compound	case	method	remark	shortest axis of the pseudocubic unit cell [Å]	length of the middle pseudocubic axis [Å]	longest cell edge in the pseudocubic setting [Å]
monoclinic Hf₀.₅Zr₀.₅O₂ of space group P21/c doped with Gd (12.5% of cation sites) and Ce (6.25% of cation sites), compensated by vacancies on 3.12% of O sites	unstressed, disorder represented by a single Hf₁₃Zr₁₃Gd₄Ce₂O₆₂ quasirandom cell	r2SCAN	not checked against measurements	5.216	5.249	5.377
Gd-doped tetragonal (P42/nmc) HfO₂ with Gd on 6.25% of cation sites and compensating vacancies on 1.56% of O sites	in-plane cell vectors of the polar phase's (001) plane scaled by +2% biaxial strain, own orientation of lowest energy, one special quasi-random Hf₃₀Gd₂O₆₃ cell	LDA	not checked against measurements; the tetragonal cell is distorted, and is tetragonal only on average	5.027	5.095	5.303
Al-doped tetragonal (P42/nmc) Hf₀.₅Zr₀.₅O₂ with Al on 18.8% of cation sites and compensating vacancies on 4.69% of O sites	unstressed, disorder represented by a single Hf₁₃Zr₁₃Al₆O₆₁ quasirandom cell	r2SCAN+rVV10	not checked against measurements; the tetragonal cell is distorted, and is tetragonal only on average	5.004	5.029	5.143
P42/nmc tetragonal Hf₀.₅Zr₀.₅O₂ containing 12.5% gallium and 12.5% tantalum on the metal sites	unstressed, disorder represented by a single Hf₁₂Zr₁₂Ga₄Ta₄O₆₄ quasirandom cell	r2SCAN+rVV10	not checked against measurements	5.022	5.025	5.227
tetragonal (P42/nmc) ZrO2 with Be on 3.12% of the cation sites and compensating vacancies on 1.56% of the O sites	clamped to the polar phase's (111) plane at +2% biaxial strain, in its own lowest orientation, one quasi-random Zr31BeO63 cell	r2SCAN	not checked against measurements; the tetragonal cell is distorted, and is tetragonal only on average	5.120	5.124	5.252
Hf₀.₅Zr₀.₅O₂, o-phase, Pbca, antipolar	in-plane cell vectors of the polar phase's (111) plane scaled by 0% biaxial strain, own orientation of lowest energy, one special quasi-random Hf₁₆Zr₁₆O₆₄ cell	LDA	not checked against measurements	4.979	5.016	5.195
monoclinic ZrO₂, space group P21/c, with La on 12.5% and Ta on 12.5% of cation sites	unstressed, disorder represented by a single Zr₂₄La₄Ta₄O₆₄ quasirandom cell	LDA	not checked against measurements	5.125	5.235	5.247
cerium-doped ZrO₂, antipolar orthorhombic phase (Pbca), dopant concentration 6.25% of cation sites	in-plane cell vectors of the polar phase's (111) plane scaled by -2% biaxial strain, own orientation of lowest energy, one special quasi-random Zr₃₀Ce₂O₆₄ cell	LDA	not checked against measurements	4.991	5.020	5.184
12.5 cat% Ce-doped t-ZrO₂ (P42/nmc) with dopants filling, one after another, neighboring cation layers normal to the polar-phase a axis	variable-cell relaxation to zero stress, Zr₂₈Ce₄O₆₄ supercell	PBEsol	-	5.109	5.109	5.210
t-HfO₂ (space group P42/nmc) with 25% Zr placed in adjacent cation planes in turn, the planes perpendicular to c of the polar phase	variable-cell relaxation to zero stress, Hf₂₄Zr₈O₆₄ supercell	LDA	-	5.010	5.011	5.104
Ge:Hf₀.₅Zr₀.₅O₂, tetragonal P42/nmc, 6.25% cation-site substitution with 1.56% O-site vacancies that are not charge-compensated	unstressed, disorder represented by a single Hf₁₅Zr₁₅Ge₂O₆₃ quasirandom cell	r2SCAN	not checked against measurements; the tetragonal cell is distorted, and is tetragonal only on average	5.075	5.080	5.218
tetragonal (P42/nmc) ZrO2	clamped to the polar phase's (011) plane at -1% biaxial strain, in its own lowest orientation	r2SCAN	not checked against measurements	5.081	5.081	5.233